Simulation summary

| Compound | Symmetry | Case | Theory | Remark | Result |
|---|---|---|---|---|---|
| BaSrAu2 | P4/mmm | - | HSE06 | - | min. optical phonon freq. at Γ (imag. as negative) 49.64 cm^-1 |
| L12 Ni3Fe | Pm-3m | +1.2% biaxial strain in the (001) plane | EAM (force field) | - | min. optical phonon freq. at Γ (imag. as negative) 193.0 cm^-1 |
| tetragonal potassium metaniobate | - | -1% [001] uniaxial strain | SevenNet-l3i5 (machine-learned potential) | - | min. optical phonon freq. at Γ (imag. as negative) -140.2 cm^-1 |
| CsRb₂MgBr₅ | #71 | biaxially strained by +0.75% in the (100) plane | PBEsol | - | min. optical phonon freq. at Γ (imag. as negative) 34.47 cm^-1; mean electronic dielectric constant ε_∞ 2.871; static refractive index n(0) averaged over directions 1.694 |
| In2Al2N3Sb | Cm | - | HSE06 | - | min. optical phonon freq. at Γ (imag. as negative) 77.95 cm^-1 |
| manganese fluorotitanate (MnTiF₆) | #225 | -1% [111] uniaxial strain | r2SCAN | - | min. optical phonon freq. at Γ (imag. as negative) -41.69 cm^-1 |
| thorium nitride fluoride (ThNF) | #166 | - | r2SCAN | - | min. optical phonon freq. at Γ (imag. as negative) 99.24 cm^-1 |
| CoPb₂ | #140 | - | PBEsol | - | min. optical phonon freq. at Γ (imag. as negative) 65.79 cm^-1 |
| Lu₁₀CuAu | #139 | -1.2% [001] uniaxial strain | PET-OMAD-S (machine-learned potential) | - | min. optical phonon freq. at Γ (imag. as negative) 43.97 cm^-1 |
| Au₄Ag₂ZnCd | #139 | +1% [110] uniaxial strain | PET-MAD-S 1.6 (machine-learned potential) | - | min. optical phonon freq. at Γ (imag. as negative) 49.03 cm^-1 |
| In3AlP3As | Amm2 | +2.4% biaxial strain in the (010) plane, other dimensions held | r2SCAN+D3(BJ)-ATM | - | min. optical phonon freq. at Γ (imag. as negative) 56.91 cm^-1 |
| CdHgSeTe | #160 | biaxially strained by +3% in the (0001) plane | SevenNet-l3i5+D3(BJ) (machine-learned potential) | - | min. optical phonon freq. at Γ (imag. as negative) 18.84 cm^-1 |
| ZnAl2Se4 | I-42m | -2% biaxial strain in the (110) plane | HSE06 | - | min. optical phonon freq. at Γ (imag. as negative) 90.32 cm^-1 |
| ZnSc2Hf | P4/mmm | - | HSE06 | - | min. optical phonon freq. at Γ (imag. as negative) 107.0 cm^-1 |
| MgCdZn₃Se₅ | #44 | - | r2SCAN | - | min. optical phonon freq. at Γ (imag. as negative) 39.37 cm^-1; average κ_L at 300 K 7.106 W/m·K; average κ_L at 300 K (isotopically pure) 7.381 W/m·K |
| AgCuBr6 | P312 | - | SevenNet-l3i5 (machine-learned potential) | doubtful: it relaxed to a cell whose proportions differ from the given one's by over 8% | min. optical phonon freq. at Γ (imag. as negative) 19.08 cm^-1 |
| Y₃IrNi₂ | #123 | - | HSE03 | - | min. optical phonon freq. at Γ (imag. as negative) 58.71 cm^-1 |
| Ag₂Sn₃ | #164 | - | HSE06 | - | min. optical phonon freq. at Γ (imag. as negative) 47.10 cm^-1 |
| ZnIn₂SnP₄ | #121 | - | PBEsol | - | min. optical phonon freq. at Γ (imag. as negative) 71.24 cm^-1 |
| Ga₂Hf₂O₇ | #12 | - | SevenNet-l3i5 (machine-learned potential) | - | min. optical phonon freq. at Γ (imag. as negative) -74.05 cm^-1 |
| La₂Ag₃AuSi₄ | #21 | at 4.5 GPa | r2SCAN | - | min. optical phonon freq. at Γ (imag. as negative) 77.98 cm^-1 |
| Ti8Mo2NiPd | I4/mmm | - | PBEsol | - | min. optical phonon freq. at Γ (imag. as negative) 39.99 cm^-1 |
| AuSbSn | #129 | - | PBEsol | - | min. optical phonon freq. at Γ (imag. as negative) -42.68 cm^-1 |
| Ba₂As | #139 | biaxially strained by +3% in the (100) plane | r2SCAN | - | min. optical phonon freq. at Γ (imag. as negative) -38.14 cm^-1 |
| A15 niobium-three-tin | - | +1% [111] uniaxial strain | PBEsol | - | min. optical phonon freq. at Γ (imag. as negative) 77.30 cm^-1 |
| PbMgC₂O₆ | #148 | - | PBEsol | - | min. optical phonon freq. at Γ (imag. as negative) 81.12 cm^-1 |
| Ti₄MoWAl₆ | #12 | +1.6% [010] uniaxial strain, lateral dimensions fixed | r2SCAN | - | min. optical phonon freq. at Γ (imag. as negative) 115.4 cm^-1 |
| PbCu2O3 | Cmmm | on the lattice of BaCu2O3 | MACE-MPA-0 (machine-learned potential) | - | min. optical phonon freq. at Γ (imag. as negative) -194.4 cm^-1 |
| TiV3 | Cmcm | - | PBEsol | - | min. optical phonon freq. at Γ (imag. as negative) 77.72 cm^-1 |
| ZnMg₃S₃Se | #160 | +1.5% (11-20) biaxial strain, out-of-plane dimension fixed | r2SCAN | - | min. optical phonon freq. at Γ (imag. as negative) 46.14 cm^-1; mean electronic dielectric constant ε_∞ 4.283; static refractive index n(0) averaged over directions 2.070 |
| Hf₃Pt₂Au | #123 | - | PET-OMat-S (machine-learned potential) | - | min. optical phonon freq. at Γ (imag. as negative) 37.07 cm^-1 |
| strontium pyroantimonate (Sr₂Sb₂O₇) | #74 | - | MACE-MPA-0 (machine-learned potential) | - | min. optical phonon freq. at Γ (imag. as negative) 49.13 cm^-1 |